Simulation summary

Compound & Symmetry & Functional & Result \\
\hline
Tl₃Sr₂UTe₆ & C2/m & r2SCAN+rVV10 & formation energy -1.06 eV/atom \\
LaIr₂Al₁₀ & Cmcm & DFT-r2SCAN & (ρλ)_max (worst transport axis) 37.1 ×10⁻¹⁶ Ω m² \\
CuMg30ZnO32 & P4/mmm & DFT-r2SCAN & basal-plane hole effective mass 26 m_0 \\
NpPuO₅ & C2/c & r2SCAN+U & Np magnetic moment 1.60 μB; Pu magnetic moment 2.75 μB \\
Ag₆NiBr₁₂ & R3̄ & r2SCAN+U+rVV10 & formation energy -0.34 eV/atom \\
HfCoP & P2₁/m & DFT-r2SCAN & per-atom electron population of the occupied Hf(5d) states 3.3; occupied Hf 5d band center relative to the Fermi level -3.63 eV; per-atom electron population of the occupied Co(3d) states 8.0; occupied Co 3d band center relative to the Fermi level -2.09 eV; per-atom electron population of the occupied P(3p) states 3.7; occupied P 3p band center relative to the Fermi level -5.43 eV \\
Sr₂EuS₃ & P3̄m1 & DFT-HSE06 & computed E_g 1.29 eV \\
Am(IO₃)₃ & P2₁/c & r2SCAN shifted to the HSE06 gap & n_b(589 nm) 1.88; refractive index (589 nm, 35° from c) 1.92; RI at 589 nm (vibration direction 44° from a) 1.97 \\